Simulation summary

- near-interface As dangling bond back-bonded to one Al, one Ga and one In in Al2O3/As-terminated In0.5Ga0.5As(001), 1.0 Å into the In0.5Ga0.5As from interface 2, the lower As-terminated (001) face of In0.5Ga0.5As against Al2O3, total charge 0, reaction: As• + H2O → As-OH + H: r2SCAN+rVV10 (remark: one path at one site in one model; a route with other bond changes is lower; the released atom ends up bonded, not free; an end point may not be fully relaxed; the climb out of an intermediate well exceeds this barrier; more than one step, with one saddle converged; HSE06 and r2SCAN have different tops; not checked against measurements) E_a,rev 0.74 eV
- silicon (100)-(2×1) with a single fluorine on each dimer atom, etch step (*Si)SiF3 → *SiF + SiF2(g) (SiF2 leaving; once the site has reacted with 2 F2), 1.18 nm² cell: RPBE//r2SCAN+rVV10 (remark: r2SCAN+rVV10 missed its lab check on barriers) activation energy of the reverse reaction, measured from the adsorbed products 0.32 eV
- O_2Ge≡Si• center near the SiO2/Ge(001) interface, 1.1 Å into the amorphous SiO2 from interface 2, total charge 0, reaction: Si• + H2 → Si-H + H: r2SCAN+rVV10 (remark: one path at one site in one model; the bonds that change differ from those named; the released atom ends up bonded, not free; an end point may not be fully relaxed; the same calculation in HSE06 missed its lab check) E_a,rev 1.39 eV
- hydrogen-terminated Si(001)-2×1 surface with one carbon atom just beneath the reaction site, reaction BH3(g) + H* → BH2* + H2(g) (exchange with a surface group; the two bonds swap partners) at a surface Si atom, 2.36 nm² cell: ωB97M-V//r2SCAN+rVV10 (remark: not checked against measurements; a barrierless path may exist; a higher saddle may lie on the way; the saddle covers only a later part of the step; the saddle covers only part of the step; the saddle may be that of another motion) reverse reaction barrier relative to the adsorbed product state 0.12 eV
- O vacancy near the interface of SiO2 on the polar faces of 4H-SiC, 3.5 Å into the amorphous SiO2 from interface 1, the Si face, (0001), of 4H-SiC against SiO2, total charge 0, reaction: Si-Si + a free H atom → Si• + H-Si, or a bridge of H: HISS (remark: one path at one site in one model; the products have a lower arrangement; not checked against measurements) E_a,rev 2.24 eV
- OH-terminated α-Al2O3(0001) with a bridging-OH coverage of 15.3 per nm², reaction O-AlMe(OiPr)* + O3 → O-Al(OiPr)(OOOMe)* (oxidant's insertion; following O-H* + AlMe2(OiPr) → O-AlMe(OiPr)* + CH4; the grafted Al is bonded to one O and one OH of the surface), 1.37 nm² cell: RPBE//r2SCAN+rVV10 (remark: not checked against measurements; a barrierless path may exist; a higher saddle may lie on the way; a lower path may exist; its electronic state is in doubt; one determinant describes ozone poorly; the saddle covers only a later part of the step; the saddle covers only part of the step; the saddle may be that of another motion) E_a,rev 2.04 eV